Within r²SCAN+rVV10, amorphous silicon calcium aluminum oxynitride (Si0.72Ca0.17Al0.11O0.562N0.809) (remark: a learned potential made the glass) is found to have a high-frequency dielectric constant ε_∞ of 3.48 and a static relative permittivity of 8.86.